At the r²SCANh level, MgMo$_2$O$_4$ (Fd$\bar{3}$m, No. 227) shows a magnetic moment of 0.00 μB/atom.
According to r²SCAN+rVV10, ZrAsTe (Immm, No. 71) has a magnetic moment of 0.00 μB/atom.
At the r²SCAN+rVV10 level, AgCdGaS$_3$ (Cm, No. 8) shows a magnetic moment of 0.00 μB/atom.
At the r²SCAN+rVV10 level, SrIn$_2$P$_2$ (P6$_3$/mmc, No. 194) shows a magnetic moment of 0.00 μB/atom.
At the r²SCAN+rVV10 level, LiGaSnSe$_4$ (I$\bar{4}$, No. 82) shows a magnetic moment of 0.00 μB/atom.
According to r2SCAN meta-GGA, ZnAlSbTe (Pmn2$_1$, No. 31) has a magnetic moment of 0.00 μB/atom.
According to r2SCAN meta-GGA, ZrTaN (P4/nmm, No. 129) has a magnetic moment of 0.00 μB/atom.
According to r²SCANh, Ni$_4$TiGeO$_8$ (F$\bar{4}$3m, No. 216) has a magnetic moment of 0.00 μB/atom.
According to r2SCAN meta-GGA, Th3Pd2Ge4 (C2/m) has a magnetic moment of 0.00 μB/atom.
At the r2SCAN meta-GGA level, NaAg$_3$O$_2$ (Ibam, No. 72) shows a magnetic moment of 0.00 μB/atom.
According to r2SCAN meta-GGA, Y13Co2 (C2/m) has a magnetic moment of 0.00 μB/atom.
In experiments on FeTi3S6 (phase not stated), the saturation moment per atom is 0.21 μB (saturation moment, per intercalated metal atom). According to r2SCAN meta-GGA, FeTi$_3$S$_6$ (P$\bar{3}$1c, No. 163) has a magnetic moment of 0.00 μB/atom.
According to r²SCAN+U+rVV10, KNdPdO$_3$ (C2/m, No. 12) (remark: 4f moments left out) has a magnetic moment of 0.00 μB/atom.
At the r²SCAN+rVV10 level, α-lithium orthoborate shows a magnetic moment of 0.00 μB/atom.
According to r²SCAN+U, delafossite copper gallium oxide (R$\bar{3}$m, No. 166) has a magnetic moment of 0.00 μB/atom.
According to HSE06 hybrid DFT, GdV$_2$O$_4$ (Pnma, No. 62) has a magnetic moment of 0.00 μB/atom.